r2SCAN+rVV10 run on Si0.5Ge0.5(100) bearing OH at the Si end and H at the Ge end of each dimer, zigzagging along the dimer row, band of the bend of GeH bonded to three Si (2 modes per cell) at the reacting site after the step O-H* + SiMe3(NMe2) → O-SiMe3* + HNMe2, simulation cell of 1.2 nm² (remark: one random arrangement of the alloy; the product may have lower forms) finished: lowest harmonic normal-mode frequency within the band = 536 1/cm, maximum harmonic wavenumber among the band's modes = 566 1/cm
HISS run on •N≡Si2Ga dangling bond with an added F, near the interface of Si3N4 on polar-face Al0.25Ga0.75N, interface 1, a-Si3N4 on the metal face of Al0.25Ga0.75N(0001), 1.3 Å into the Si3N4 (remark: one site in one model; a lower structure may be missing; the passivant also bonds to other atoms; the passivant doesn't stay bonded at the defect; the defect moves or rebonds away from this site; the same calculation in HSE06 missed its lab check) finished: defect transition level (0/-1) above E_V of Al0.25Ga0.75N = 1.11 eV
r2SCAN ΔSCF run on HfZrO4 [Pc], N on O's site next to Ti on Hf's site, polar orthorhombic phase, Hf and Zr in alternate (001) planes, charge +3, on the O site with 2 Hf at 2.04 to 2.13 Å and 1 Zr at 2.17 Å, atom: N with 2 O at 1.45 Å, 1 Ti at 1.98 Å and 1 Hf at 2.35 Å, part of the defect (remark: such values missed their lab check) finished: N 1s core-level shift with respect to N_O in the -1 charge state = 6.43 eV, initial-state N 1s binding-energy shift with respect to the N_O defect with charge -1 = 5.93 eV, final-state component of the N 1s CLS (vs. N_O with q = -1) = 0.50 eV
B3LYP-D4/C-PCM run on the aqueous cleavage of the Ti-N bond of Ti(OOH)(OH)2-NHTi(OH)3 (a cluster model of titanium nitride in peroxide) by H2O2 (keeping its O-O bond), 3 further explicit waters, etchant at 1 mol/L, a path on which the metal first binds the new group (remark: this method missed its lab check; the vibrations don't confirm a saddle; the metal has fewer neighbors than in many solids, so may react far more easily than its film; the metal may hold too few waters; ωB97M-V's barriers on metals are below measured ones; forms with a further bridge, which can be much lower, were left out) finished: increase in Gibbs energy at 25 °C across the pair of points setting the barrier in ωB97M-V = 49.6 kJ/mol
r²SCAN run on c-elemental silicon, Zn–Co complex (Zn_Si–Co_i), μ_tot(q = +1) = 0 μB, μ_tot(q = 0) = 1 μB (remark: the spin is unsure; may be a broken-symmetry spin state; one charge would lose its carrier to a band; such values missed their lab check) finished: effective phonon energy ħΩ in charge state +1, along the +1/0 configuration coordinate = 16 meV, relaxation energy in charge state 0, from the equilibrium geometry of charge state +1 = 0.04 eV, HR factor, q = 0, starting at the q = +1 geometry = 1.9, effective phonon energy ħΩ in charge state 0, along the +1/0 configuration coordinate = 18 meV
rev-vdW-DF2 run on Si-terminated C49-TiSi2(021) with one Ti atom 4.2 Å below the surface replaced by Sb, lattice constants in the order a < c < b (remark: this method missed its lab check on pure metals; the real surface would probably be partly covered by its own adatoms; reference state: metastable, as a structure with a displaced host atom lies over 1 eV lower) finished: ΔE_seg (this site minus the equivalent site at 4.5 Å depth) = 0.25 eV
HSE06-D3(BJ)//r2SCAN+rVV10 run on Ge(111) with a single hydrogen atom chemisorbed on each first-layer germanium atom, etch step (*Ge)GeHF2 + HF(g) + H2O(g) → *GeH + GeHF3(g) + H2O(g) (HF breaking the last Ge-Ge back bond, with H2O as the proton's relay), in-plane cell area of 1.25 nm² (remark: its k-points omit Γ, so the gap may be too wide) finished: vacuum-aligned lowest unoccupied level of the product slab, free of gaseous products = -3.05 eV
HSE06 run on B substituting for Si near the interface between SiO2 and Si(001), in the silicon, 0.6 Å away from interface 1 (remark: one site in one model; shallow levels aren't counted) finished: preferred charge state for a Fermi level at the Si valence-band edge = 0.00 e, stable charge state at the Si CBM = -1 e
HSE06 run on missing O atom near the interface of amorphous La2O3 with amorphous SiO2, within a-SiO2, 6.0 Å beyond interface 1, first shell of 2 Si (remark: one site in one model) finished: net spin moment, q = +2 = 0.00 μ_B, minimum Si–Si distance across the vacancy (q = +2) = 4.15 Å
a collision-limit estimate on PBE0-D3(BJ) run on the gas-phase reaction In(NMe2)(OiPr)2 → In(OiPr)2 + NMe2 (remark: not checked against measurements) finished: log10 of the upper-bound first-order rate constant (s⁻¹) in the high-pressure limit at 300 °C = 0.9
HISS run on F-for-O substitution in amorphous Ga-Zn oxide with 1 Ga to every 2 Zn, O site originally coordinated by four Zn atoms at 1.95, 1.97, 2.00 and 2.02 Å (remark: a learned potential made the glass; not checked against measurements; one site in one model; includes a lasting rearrangement of the glass) finished: reaction energy ΔE for V_O (charge 0) + ½F2 → filled site (charge +1) with E_F at the conduction band minimum (negative if favourable) = -5.24 eV, reaction energy ΔE for V_O (charge +2) + ½F2 → filled site (charge +1) with E_F at the conduction band minimum (negative if favourable) = -6.47 eV
unimolecular rate theory on ωB97M-V//PBE0-D3(BJ) run on gaseous Al(acac)Cl2, 10 Pa in 100 Pa of N2, acac: acetylacetonate (remark: this method missed its lab check on main-group rates; faster routes may be missing) finished: log10 of the upper limit to the total single-step unimolecular decomposition rate in s⁻¹ at 100 °C = -28.6, log10 of the upper limit to the total single-step unimolecular decomposition rate in s⁻¹ at 200 °C = -18.0
r²SCAN run on platinum dialuminide [#225], freestanding NW (wire axis ∥ [100], D = 0.94 nm), 24 atoms per unit cell, composition Al16Pt8, T = 300 K, transport along the wire axis (remark: not checked against measurements) finished: conductance in the ballistic limit (Fermi energy shifted by -0.2 eV) = 3.14 G₀, conductance in the ballistic limit (Fermi energy shifted by -0.1 eV) = 4.56 G₀, conductance in the ballistic limit (Fermi energy shifted by +0.1 eV) = 5.96 G₀, conductance in the ballistic limit (Fermi energy shifted by +0.2 eV) = 6.66 G₀
harmonic transition-state theory on RPBE//rev-vdW-DF2 run on reaction Ru(chd)(CO)3* → Ru(CO)3* + chd* on Al-terminated RuAl(100) precovered with 14.9 Al per nm², 1.61 nm² cell, chd: 1,3-cyclohexadiene (remark: the layer is metastable; DFT didn't follow the whole path; may be too fast, as any rise to the separated fragments isn't counted) finished: log₁₀ of the surface reaction probability per collision from the gas phase at 300 °C = -23.3
r²SCAN run on zincite (zinc monoxide), Mg–Si complex (Mg_Zn–Si_Zn), charge +2, Cs symmetry, local vibrational mode: the 4th highest of 9 found about its light atoms, mostly of atoms other than the defect's Si and Mg (remark: further local modes may be missing) finished: mode kinetic energy fraction on O at 1.67 Å from the defect's Si = 0.26, KE(O)/KE(mode) for O at 1.66 Å from defect Si (maximum over 3 such atoms) = 0.24, proportion of the vibrational mode's kinetic energy carried by an O neighbour 1.66 Å away from the Si of the defect (2nd greatest share of 3 such neighbours) = 0.24, fraction of the mode's kinetic energy on an O atom 1.66 Å from the defect's Si (3rd largest fraction among 3 such atoms) = 0.24
DD-r2SCAN + one-dimensional multiphonon theory with HSE06 coupling run on bixbyite diindium trioxide, Br incorporated on the O sublattice (Br_O), μ_tot(q = +2) = 1 μB, μ_tot(q = +1) = 0 μB (remark: the host also self-traps holes; from an extrapolated curve; the repulsion is overstated; such values missed their lab check badly, and real capture can be far faster) finished: hole trapping cross-section at 300 K, direct multiphonon mechanism, trap charge +1 before capture = 6.5e-21 cm²
RPBE//r2SCAN+rVV10 run on O(2×2)/Ru(0001) (θ = 0.25 ML, hcp hollow), reaction TiCl4 → TiCl3* + Cl* (dissociative adsorption), surface supercell of 1.01 nm² (remark: not checked against measurements; the product has a lower form) finished: reaction energy with the separated reactants as the zero of energy, to the product = -0.13 eV, best-site reaction energy, separated reactants to product (best of the sites found) = -0.47 eV
r²SCAN run on hexagonal lanthanum sesquioxide, F–Hf complex (F_O–Hf_La), defect charge +2, at the O position coordinated by 6 lanthanum atoms at 2.73 Å (remark: such values missed their lab check, which had only other elements) finished: ΔE_B(La 3d) relative to the perfect crystal (initial state, mean of 2 atoms 3.0 Å from the defect centre) = 0.26 eV, ΔE_B(La 3d) relative to the perfect crystal (initial state, mean of 2 atoms 3.1 Å from the defect centre) = 0.27 eV, ΔE_B(La 3d) relative to the perfect crystal (initial state, mean of 2 atoms 4.0 Å from the defect centre) = 0.38 eV, defect-induced change in the 3d binding energy of one lanthanum atom 4.3 Å from the center of the defect (initial-state model, relative to the perfect crystal) = 0.16 eV, defect-induced change in the 3d binding energy of one lanthanum atom 5.1 Å from the center of the defect (initial-state model, relative to the perfect crystal) = 0.32 eV
B2GP-PLYP-D3(BJ)//ωB97X-D3(BJ) run on gas-phase dissociative ionization e⁻ + Zr(NH2)(NMe2)2 → Zr(NH2)(NMe2) + NMe2⁺ (rearranged) + 2 e⁻ (remark: not checked against measurements; a ground state's spin is unsure) finished: thermodynamic energy threshold E_thr at 0 K = 9.85 eV
r2SCAN on HSE06 geometries run on zircon-type ZrSiO4, oxygen–silicon divacancy (V_O–V_Si), charge -1, spin 1/2, about C1 symmetry, nucleus: Si with 4 O at 1.62 to 1.63 Å, 3.74 Å from the atom with the most spin (remark: this charge is never the stable one; the isotropic part lacks core polarization) finished: isotropic hyperfine interaction with the ²⁹Si nucleus = -26.5 MHz, anisotropic HF interaction constant b for ²⁹Si (defined by A∥ = a + 2b) = -2.91 MHz
rev-vdW-DF2 run on Si2H6 adsorbed on Ni/Si-terminated NiSi(111) precovered with 1.9 Me-amd per nm², 1.54 nm² cell, Me-amd: N,N'-dimethylacetamidinate (remark: an adsorbed state may be short-lived; the search may have missed a lower arrangement of the layer) finished: net Bader charge of the adsorbate = -0.05 e, change in surface work function after adsorption = 0.53 eV, highest harmonic wavenumber of the adsorbate = 2155 1/cm
PBEsol ΔSCF on HSE06 geometries run on m-HfO2(001) on a-SiO2, O atom (bonded to 2 Si at 1.61 Å with an angle of 158°; 2.6 Å from the defect's centre; 2.7 Å into the amorphous SiO2 from the interface) at interstitial H (charge -1; 3.1 Å into the amorphous SiO2 from the interface) in a stack (remark: atoms' shifts narrowly missed their lab check; one small model of the interface; includes this model's interface dipole) finished: O 1s XPS peak shift on the binding-energy scale, measured from the mean position inside the defect-free monoclinic-phase HfO2 = 1.37 eV, O 1s binding energy shift due to initial-state effects, taking as reference the mean line inside the defect-free monoclinic HfO2 layer = -0.15 eV, O 1s final-state shift relative to the mean line of the defect-free monoclinic HfO2 interior = 1.52 eV
transition-state theory on CCSD(T)//PBE0-D3(BJ) run on gas-phase reaction NiBr2 + H2 → NiHBr + HBr (remark: not checked against measurements; the saddle lies below the separated products; the program warned about an electronic state; a large T1 diagnostic; oxidative addition wasn't searched) finished: common logarithm of the pseudo-unimolecular rate constant in s⁻¹ at 200 °C with the co-reactant at 100 Pa = -7.6, common logarithm of the pseudo-unimolecular rate constant in s⁻¹ at 300 °C with the co-reactant at 100 Pa = -5.2, common logarithm of the pseudo-unimolecular rate constant in s⁻¹ at 400 °C with the co-reactant at 100 Pa = -3.4
HSE06 run on rutile SnO2 [P42/mnm], Ga on Sn's site next to Zn on Sn's site, charge -2, spin 1/2, about Cs symmetry, nucleus: Sn with 6 O at 2.05 to 2.09 Å, 3.63 Å from the atom with the most spin (remark: the isotropic part lacks core polarization) finished: isotropic ¹¹⁹Sn hyperfine coupling constant A_iso = 12.4 MHz, ¹¹⁹Sn dipolar hyperfine coupling T (A∥ = a_iso + 2T) = -0.47 MHz
r²SCAN run on B-Nb2O5 [C2/c], interstitial K (remark: this charge state isn't settled) finished: minimum K–O interatomic distance in charge state 0 = 2.23 Å
RPBE on r2SCAN geometries run on tungsten monocarbide [#187], Os in solid solution, chemical potentials bounded by the elemental phases or spontaneous vacancy formation, competing compounds not considered (remark: the same calculation in r2SCAN missed its lab check; this route is in doubt) finished: equilibrium activation energy Q for diffusion via C vacancies in the W-rich limit, measured from its lowest-energy site = 11.12 eV, C-rich equilibrium activation enthalpy of diffusion via V_C, with its most stable site as the zero of energy = 12.34 eV
transition-state theory on RPBE with r2SCAN+rVV10's prefactor run on single Al adatom on 1.5% biaxially tensile-strained Cu(110) (remark: not checked against measurements) finished: per-path rate constant for hopping in the lowest-barrier direction at 25 °C = 2e+09 s⁻¹, per-path rate constant for hopping in the lowest-barrier direction at 100 °C = 8.8e+09 s⁻¹, per-path rate constant for hopping in the lowest-barrier direction at 250 °C = 4.8e+10 s⁻¹, per-path rate constant for hopping in the lowest-barrier direction at 400 °C = 1.2e+11 s⁻¹
HSEsol run on zincblende gallium monoarsenide [#216], Mg–vacancy complex (Mg_Ga–V_As), energetically preferred configuration in each charge state (remark: the spin is unsure) finished: double acceptor level (−1/−2) above E_v = 1.03 eV, shift per unit pressure of the (-1/-2) defect level measured from the valence band edge, E_T − E_V = -17 meV/GPa, pressure dependence of the (-1/-2) level depth below E_C, d(E_C − E_T)/dP = 127 meV/GPa
PBEsol on HSE06 geometries run on Si4O5N2/Si(001) interface, O vacancy with added 2 F (charge 0; 1.5 Å into the amorphous Si4O5N2 from the interface; nearest its centre are Si at 1.2 Å, F at 1.4 Å and O at 1.6 Å) in a stack (remark: atoms' shifts narrowly missed their lab check; one small model of the interface) finished: defect-induced Si 2p core-level binding-energy shift without final-state effects, for an individual atom 1.2 Å from the defect centre = 0.11 eV, defect-induced O 1s core-level binding-energy shift without final-state effects, for an individual atom 1.6 Å from the defect centre = -0.06 eV, defect-induced O 1s core-level binding-energy shift without final-state effects, for an individual atom 1.7 Å from the defect centre = -0.01 eV, defect-induced N 1s core-level binding-energy shift without final-state effects, for an individual atom 2.3 Å from the defect centre = -0.11 eV, defect-induced Si 2p core-level binding-energy shift without final-state effects, for an individual atom 2.9 Å from the defect centre = 0.11 eV, defect-induced Si 2p core-level binding-energy shift without final-state effects, for an individual atom 3.0 Å from the defect centre = -0.03 eV
r²SCAN run on amorphous oxide with a metal composition of In:Ga:Zn = 1:3:2, O atom (bonded to 3 Ga; 2.87 Å from the defect) at interstitial H (charge +1; as a hydroxyl; nearest metals Ga at 2.4 Å, In at 2.6 Å, Ga at 2.7 Å, Zn at 2.9 Å and Ga at 3.2 Å) (remark: not checked against measurements; a learned potential made the glass; without the cell's charged background, about 0.2 eV higher per unit of positive charge; with the core hole its sign may differ) finished: O 1s binding energy shift without final-state effects, relative to the O average in the defect-free film = 0.76 eV, O 1s binding energy shift in the initial-state approximation, relative to the same atom without the defect = 0.14 eV
DD-PBE0 on HSE06 geometries run on magnesium monoxide [#225], Co incorporated on the Mg sublattice (Co_Mg), charge 0, spin 3/2, about D2h symmetry finished: total net spin on cobalt atoms = 2.75 electrons, total net spin on magnesium atoms = 0.01 electrons, total net spin on oxygen atoms = 0.24 electrons
rev-vdW-DF2 run on Rh(CH2CHCH2)(ads) on Rh(100) finished: net Bader charge of the adsorbate = -0.07 e, adsorption-induced work function change at a coverage of one adsorbate per 1.16 nm² = -0.59 eV, highest harmonic wavenumber of the adsorbate = 3004 1/cm